Crystal; Symmetry; Case; Theory; Electron affinity (EA) [eV]
Ba2SnTe3(11-20) slab; P-3m1; 4.8 Å thin film; HISS+SOC; 2.1
Ag2SiSeTe2(010) slab; Cmc21; 11.1 Å thin film; vdW-DF3-opt1; 4.4